First-principles data

* Na₂FrSbS₄ (I-42m): PET-MAD-S 1.6 (machine-learned potential) (remark: without LO-TO splitting) ω_max(Γ) 363 cm⁻¹
* BiCuO₃ (Pnma): MACE-MPA-0 (machine-learned potential) (remark: without LO-TO splitting) ω_max(Γ) 516 cm⁻¹
* Sn₂Pb₃STe₄ (R3m): PET-OMat-S (machine-learned potential) (remark: without LO-TO splitting) ω_max(Γ) 183 cm⁻¹
* MnMoP2 (P63/mmc): DFT (PBEsol) (remark: without LO-TO splitting) ω_max(Γ) 417 cm⁻¹